Simulation summary

compound	system	theory	remark	Cl-W bond distance [angstrom]	z coordinate relative to the highest non-hydrogen atom of the slab without adsorbate [angstrom]
clean Rh(111)	Cl atom (bonded to W; one of 2 alike) of intact adsorbed WCl6, surface coverage 1.01 nm⁻²	r2SCAN+rVV10	at best metastable, as a reacted form is lower	2.34	4.6
OH-terminated m-HfO2(-111) (terminal OH: 2.3 nm⁻², bridging OH: 2.3 nm⁻²)	Cl atom (in Cl4W; bonded to W) of the adsorbed product of the step O-H* + WCl5 → O-WCl4* + HCl, surface coverage 0.76 nm⁻²	r2SCAN+rVV10	the product may have lower forms	2.30	3.2